[r²SCAN] F6LiRbTi (P312, No. 149): theoretical min. direct gap = 5.581 eV
[HSE] Cd2O6WZn (P2_1/c, No. 14), strained +1.5% in shear between [001] and [010]: theoretical min. direct gap = 3.988 eV, strain energy = 0.503 meV per atom, shear stress τ = 0.920 GPa
[HSE] diamond cubic silicon: theoretical min. direct gap = 3.369 eV, median optical transition energy = 4.746 eV, energy relative to the P43212 phase = -187.4 meV per atom; vs lab value: smallest direct gap = 3.35 eV (298 K, unstrained, E0' transition at zone centre)
[DD-r2SCANH] nitrous oxide (Pnma, No. 62), strained +2.25% in shear between [001] and [100]: theoretical min. direct gap = 11.01 eV